Compound; Symmetry; Theory; Formation energy [eV per atom]; measured
monoclinic NbTaC; P21/m; r2SCAN+SOC; -0.7; -
tetragonal Li2Te; P4/nmm; hybrid DFT (HSE06); -1.1; Li2Te (Fm-3m): formation enthalpy = -85 kcal/mol (298 K)